Computed values

## amorphous InGaZnO₄ cooled from the melt at 3 K/ps, Zn atom (bonded to 4 O at 1.91 to 2.00 Å), sample 4, generated by quenching, no defect introduced
r²SCAN with semicore states results
remark: such values missed their lab check; a learned potential made the glass; the sign means little, as η is near 1
⁶⁷Zn quadrupole coupling constant (C_Q): -17.0 MHz